Computed values

## gaseous W(CO)5⁻, doublet, anion of: pentacarbonyltungsten
ωB97X-D3(BJ) results
shortest W-C distance (center to ligand): 1.946 Å
longest W-C distance (center to ligand): 2.038 Å
smallest C-W-C angle: 90 degrees
largest C-W-C angle: 171 degrees

## gaseous W(CO)4(NH3), name: amminetetracarbonyltungsten
ωB97X-D3(BJ) results
shortest W-C distance (center to ligand): 1.933 Å
longest W-C distance (center to ligand): 2.043 Å
W-N distance: 2.317 Å
smallest C-W-C angle: 87 degrees
largest C-W-C angle: 171 degrees
smallest C-W-N angle: 94 degrees

## gaseous W(CO)4(OH2), name: aquatetracarbonyltungsten
ωB97X-D3(BJ) results
shortest W-C distance (center to ligand): 1.945 Å
longest W-C distance (center to ligand): 2.040 Å
W-O distance (center to ligand): 2.243 Å
smallest C-W-C angle: 85 degrees
largest C-W-C angle: 170 degrees
smallest C-W-O angle: 95 degrees

## gaseous WCp(CO)(NO)⁺, doublet, cation of: carbonyl(cyclopentadienyl)(nitrosyl)tungsten
ωB97X-D3(BJ) results
shortest W-C distance (center to ligand): 2.082 Å
longest W-C distance (center to ligand): 2.367 Å
W-N distance: 1.809 Å
C-W-Cp angle: 121 degrees
C-W-N angle: 90 degrees
Cp-W-N angle: 123 degrees

## gaseous WCpH2⁻, triplet, anion of: (cyclopentadienyl)dihydridotungsten
ωB97X-D3(BJ) results
shortest W-C distance (center to ligand): 2.240 Å
longest W-C distance (center to ligand): 2.365 Å
shortest W-H distance (center to ligand): 1.817 Å
longest W-H distance (center to ligand): 1.845 Å
smallest Cp-W-H angle: 129 degrees
largest Cp-W-H angle: 132 degrees

## gaseous WCp(CO)2, name: dicarbonyl(cyclopentadienyl)tungsten
ωB97X-D3(BJ) results
remark: a ground state's spin is unsure
shortest W-C distance (center to ligand): 1.993 Å
longest W-C distance (center to ligand): 2.389 Å
C-W-C angle: 87 degrees
C-W-Cp angle: 136 degrees

## gaseous W(C6H6)(CO)3
PBE0-D3(BJ) results
shortest W-C distance (centre to ligand): 1.972 Å
longest W-C distance (centre to ligand): 2.329 Å
intrinsic atomic orbital charge on the central W: 0.37 e
Bader charge on the central W: 1.41 e

## gaseous W(CO)4(CNMe)⁻, doublet, anion of: tetracarbonyl(methyl isocyanide)tungsten
ωB97X-D3(BJ) results
shortest W-C distance (center to ligand): 1.947 Å
longest W-C distance (center to ligand): 2.055 Å
smallest C-W-C angle: 89 degrees
largest C-W-C angle: 176 degrees

## gaseous WMe3⁺, triplet, cation of: trimethyltungsten
ωB97X-D3(BJ) results
remark: a ground state's spin is unsure
shortest W-C distance (center to ligand): 2.018 Å
longest W-C distance (center to ligand): 2.043 Å
smallest C-W-C angle: 108 degrees
largest C-W-C angle: 118 degrees

## gaseous W(C2Me2)(CO)4⁺, doublet, cation of: (2-butyne)tetracarbonyltungsten
ωB97X-D3(BJ) results
shortest W-C distance (center to ligand): 2.058 Å
longest W-C distance (center to ligand): 2.090 Å
smallest C-W-C angle: 87 degrees
largest C-W-C angle: 169 degrees
smallest C-W-C2Me2 angle: 95 degrees
largest C-W-C2Me2 angle: 124 degrees

## gaseous W(CO)4(PH3)⁺, doublet, cation of: tetracarbonyl(phosphine)tungsten
ωB97X-D3(BJ) results
shortest W-C distance (center to ligand): 1.992 Å
longest W-C distance (center to ligand): 2.092 Å
W-P distance: 2.516 Å
smallest C-W-C angle: 87 degrees
largest C-W-C angle: 178 degrees
smallest C-W-P angle: 87 degrees

## gaseous W(CO)5(N2)⁻, doublet, in loosely held pieces, anion of: pentacarbonyl(dinitrogen)tungsten
ωB97X-D3(BJ) results
shortest W-C distance: 1.947 Å
shortest W-N distance: 4.495 Å

## gaseous WEt6
PBE0-D3(BJ) results
shortest W-C distance (centre to ligand): 2.152 Å
longest W-C distance (centre to ligand): 2.204 Å
intrinsic atomic orbital charge on the central W: 1.37 e
Bader charge on the central W: 2.08 e

## gaseous W(CO)3⁺, doublet, cation of: tricarbonyltungsten
ωB97X-D3(BJ) results
shortest W-C distance (center to ligand): 1.959 Å
longest W-C distance (center to ligand): 1.981 Å
smallest C-W-C angle: 82 degrees
largest C-W-C angle: 94 degrees